WMoO6 (space group C2/m) | PBEsol (remark: doubtful: it includes the strain energy of another functional's geometry) | E − E(Cmm2, form 1) 60.38 meV per atom